Computed values

| Compound | Space group | Case | Functional | EA [eV] |
|---|---|---|---|---|
| rhombohedral ScCdInO4 (11-20) | R3m, #160 | film 7.0 angstroms in thickness | DFT (PBE) | 4.15 |
| rhombohedral Rh2O3 (0001) | R-3c, #167 | film 9.4 angstroms in thickness | hybrid DFT (HSE06) | 4.21 |